DFT results

With vdW-DF-cx, we obtain for a neutral vacant Ti site in CsTiF3 [Pm-3m] (40-atom supercell) a total magnetization of the cell of 12 μB and a largest atomic spin magnetic moment of 1.688 μB.